According to rev-vdW-DF2, adsorbed C2H4 on Rh(100) has a closest C(ads)–Rh(surf) contact of 2.13 Å, an intramolecular C–H bond length of the adsorbed species of 1.10 Å and an intra-adsorbate C–C bond length of 1.46 Å.